Computed values

1. trigonal HfWPtS$_6$ (hafnium tungsten platinum sulfide) [P3m1]: r²SCAN (remark: doubtful: it includes the strain energy of another functional's geometry) formation energy -0.91 eV per atom
2. Ba2AlTaO6 [Fm-3m]: GGA-PBEsol formation energy -3.12 eV per atom
3. Hf2SnGeO8 [C222]: GGA-PBEsol formation energy -2.55 eV per atom
4. AgHg2InTe4 [I-42m]: LAK (remark: doubtful: it includes the strain energy of another functional's geometry) formation energy -0.22 eV per atom
5. CdCaTe2 [P4/mmm]: r2SCAN+SOC formation energy -1.11 eV per atom
6. monoclinic Ca-Au-Ga compound Ca$_2$Au$_3$Ga [Cm]: PET-OMat-S (machine-learned potential) formation energy -0.74 eV per atom
7. monoclinic Cu$_2$HgIn$_2$S$_5$ (copper mercury indium sulfide) [Cm]: PET-OMAD-S (machine-learned potential) formation energy -0.44 eV per atom
8. hexagonal V-Pt-Ga compound VPtGa [P$\bar{6}$2m]: r²SCAN formation energy -0.49 eV per atom
9. TiMo2CN2 [Cm]: SevenNet-l3i5 (machine-learned potential) formation energy -0.70 eV per atom
10. orthorhombic VC (vanadium carbide) [Cmcm]: RPA@r2SCAN (remark: doubtful: it includes the strain energy of another functional's geometry) formation energy 0.04 eV per atom [measured: VC (fcc metal sublattice, Fm-3m): formation enthalpy -100 kJ/mol (298 K)]
11. orthorhombic Na$_3$NbS$_2$Se$_2$ [Fmm2]: HSE formation energy -1.15 eV per atom
12. AlAgSeS [P3m1]: r²SCAN formation energy -0.73 eV per atom
13. ordered GeS0.5Se0.5Te [Pm]: r2SCAN+rVV10 formation energy -0.08 eV per atom
14. CsLiPtF6 [P312]: r2SCAN+SOC formation energy -2.36 eV per atom
15. trigonal BaYPd$_2$P$_2$ (barium yttrium palladium phosphide) [P$\bar{3}$m1]: GGA-PBEsol formation energy -1.19 eV per atom
16. cubic BeSiB [F$\bar{4}$3m]: GGA-PBEsol formation energy 0.32 eV per atom
17. HfZrTiTe6 [P312]: r2SCAN+rVV10 (remark: doubtful: it includes the strain energy of another functional's geometry) formation energy -0.95 eV per atom
18. tetragonal ordered Cs$_{0.5}$Li$_{0.5}$I [P4/nmm]: r²SCAN formation energy -1.70 eV per atom
19. tetragonal zircon BiVO4 [I41/amd]: GGA-PBEsol formation energy -2.02 eV per atom
20. triclinic Cs$_2$Hg$_3$Ti$_2$S$_8$ (cesium mercury titanium sulfide) [P$\bar{1}$]: r²SCAN formation energy -1.06 eV per atom
21. BaCo2C2 [I4/mmm]: GGA-PBEsol formation energy -0.10 eV per atom
22. tetragonal Cs$_2$ZnO$_2$ (cesium zinc oxide) [I4/mmm]: GGA-PBEsol formation energy -1.31 eV per atom
23. SnSeTe [P63mc]: r²SCAN (remark: doubtful: it includes the strain energy of another functional's geometry) formation energy -0.25 eV per atom
24. tetragonal Ta-Ni-In compound TaNi$_6$In [P4/mmm]: DFT-LDA formation energy -0.31 eV per atom
25. tetragonal Nb$_4$Si$_3$GeSe$_4$ [I$\bar{4}$2m]: rVV10 formation energy -0.54 eV per atom
26. ZnSc4Zr [P4/mmm]: HSE (remark: doubtful: it includes the strain energy of another functional's geometry) formation energy -0.11 eV per atom
27. Sc4Ta4Sn3Ge [I4mm]: PET-OMat-S (machine-learned potential) formation energy -0.42 eV per atom
28. trigonal GaAlPSb [P3m1]: GGA-PBEsol formation energy -0.25 eV per atom
29. cubic Ba$_2$TiPdO$_6$ (barium titanium palladium oxide) [Fm$\bar{3}$m]: DFT-LDA formation energy -2.64 eV per atom
30. B82-Zr2Al [P63/mmc]: SCAN+rVV10 formation energy -0.39 eV per atom
31. BaPdAlSi2 (barium palladium aluminum silicide) [I4mm, tetragonal]: PET-OMAD-S (machine-learned potential) formation energy -0.52 eV per atom
32. MgZn4SeTe4 [Imm2]: GGA-PBEsol formation energy -0.51 eV per atom